DFT results

HSE06 hybrid DFT run on NbSe₂I₂, neutral vacant Se site (VSe) (site 1 of 2) in a sheet, 30 atoms per supercell (remark: doubtful) finished: ionization potential (IP) = 5.84 eV